Computed values

Calculations on initially bare GaAs(110), after adsorbing 2.2 HBr per nm² (1.35 nm² cell) with r2SCAN+rVV10 (remark: from a provisional projection) yield a mean H-As ICOHP for added H bonded to 1 As of -6.09 eV and an average H–As ICOBI of added H atoms coordinated to 1 As of 0.93.